{"compound": "InGa6P7", "space_group": "R3m, rhombohedral", "system": "under biaxial strain of -2% in the (0001) plane", "method": "HSE06", "remark": "without LO-TO splitting", "highest-frequency Γ mode without LO–TO splitting [1/cm]": 406}
{"compound": "Sc4S", "space_group": "R-3m, rhombohedral", "system": "under 2 GPa", "method": "r²SCAN", "remark": "without LO-TO splitting", "highest-frequency Γ mode without LO–TO splitting [1/cm]": 354}
{"compound": "TaNbCu3In3", "space_group": "P4mm, tetragonal", "method": "PET-OMAD-S (machine-learned potential)", "remark": "without LO-TO splitting", "highest-frequency Γ mode without LO–TO splitting [1/cm]": 225}
{"compound": "PoSe2", "space_group": "C2/m", "method": "r2SCAN+D3(BJ)", "remark": "without LO-TO splitting", "highest-frequency Γ mode without LO–TO splitting [1/cm]": 208}
{"compound": "cadmium metaborate", "space_group": "Cccm, orthorhombic", "system": "-1.6% axial strain in the [100] direction", "method": "PBEsol", "remark": "without LO-TO splitting", "highest-frequency Γ mode without LO–TO splitting [1/cm]": 1251}
{"compound": "Cs2Y2S3Te", "space_group": "P3m1, trigonal", "system": "under biaxial strain of -1.5% in the (0001) plane", "method": "PBEsol", "remark": "without LO-TO splitting", "highest-frequency Γ mode without LO–TO splitting [1/cm]": 290}
{"compound": "Ga4BAs5", "space_group": "R3m", "system": "+0.5% uniaxial strain along [11-20]", "method": "PBEsol", "remark": "without LO-TO splitting", "highest-frequency Γ mode without LO–TO splitting [1/cm]": 615}
{"compound": "Cd5OTe4", "space_group": "I-4m2, tetragonal", "method": "PBEsol", "remark": "without LO-TO splitting", "highest-frequency Γ mode without LO–TO splitting [1/cm]": 280}
{"compound": "CsPN2", "space_group": "Fd-3m, cubic", "method": "HSE06", "remark": "without LO-TO splitting", "highest-frequency Γ mode without LO–TO splitting [1/cm]": 1206}
{"compound": "In2BiSbS6", "space_group": "Pmn21, orthorhombic", "system": "under biaxial strain of +0.75% in the (100) plane", "method": "PBEsol", "remark": "without LO-TO splitting", "highest-frequency Γ mode without LO–TO splitting [1/cm]": 308}
{"compound": "Pb2SSe", "space_group": "C2/m, monoclinic", "system": "under biaxial strain of -2% in the (001) plane", "method": "PET-OMAD-S (machine-learned potential)", "remark": "without LO-TO splitting", "highest-frequency Γ mode without LO–TO splitting [1/cm]": 202}
{"compound": "Be2CuInS4", "space_group": "I-42m, tetragonal", "method": "PET-MAD-S 1.6 (machine-learned potential)", "remark": "without LO-TO splitting", "highest-frequency Γ mode without LO–TO splitting [1/cm]": 562}